DFT results

ScZrF7 (space group P21212) by r2SCAN -> total magnetic moment per atom 0.00 Bohr magnetons per atom
tetragonal Os₂Be (space group I4/mcm), (110)-oriented surface by PBE -> surface formation energy 3.19 J/m^2
HfO2: polar orthorhombic HfO2 with 2 Si added, and 2 Hf and 1 O removed, in charge state +2, structure ab9f2a by our DFT code (PBEsol) -> total energy change from the initial state -0.64 eV
cubic LiY₂Ru (space group Fm3̄m) by r2SCAN+rVV10 -> incompressibility 75 GPa, G 29 GPa, elastic modulus 76 GPa
GaInPSb on −0.65%-strained InAs (cation first) by VASP (PBE) (remark: positive if it keeps its carrier in the second material) -> valence band discontinuity -0.293 eV, ΔE_CB 0.325 eV
orthorhombic Er₂Co₂Pb (space group Cmmm) by r2SCAN (remark: 4f moments left out) -> max. atomic moment 1.60 μ_B, saturation magnetization 0.00 T, Fermi-level spin polarization magnitude 0.0 %, energy change from FM to the most stable non-FM ordering -57.1 meV per magnetic atom
tetragonal PtCu (space group P4/mmm) by PBE -> V/N 13.9 A^3/atom
alpha-MgCl₂ (space group R3̄m) by a fit to the RPA's screening (on r2SCAN's bands) -> inverse range of the dielectric screening 1.31 Å⁻¹
hexagonal LaCrGe₃ (space group P6₃/mmc) by r2SCAN -> calculated density 6.85 g/cm^3, energy relative to competing phases 3 meV atom⁻¹, cohesive energy per atom 4.31 eV per atom, density of states at the Fermi energy 0.27 per eV per atom
Si–CH₂–Si dimer terminated by F (left) and Cl (right) by VASP (PBE, half hole) -> ΔE_B(Si 2p) of the right atom 1.06 eV
monoclinic LaLuSe₂S (space group P2₁/m) by the study of doping limits (r2SCAN, against HSE06's band edges) -> p-type pinning energy relative to the VBM -0.38 eV, E_C − E_F at the n-type doping limit -0.64 eV, higher of the two doping limits, each measured into the gap from its band edge -0.38 eV
crystal of GaSe grown at anion share 0.75 and a temperature of 900 °C, with beryllium doping of 10^18 per cm³ by VASP (PBEsol) -> log₁₀ of the free-hole density n_h in cm⁻³ 17.27, acceptor binding energy 0.115 eV, log10 of the compensating charge density in e/cm³ 17.49, supersaturation Δμ -0.0949 eV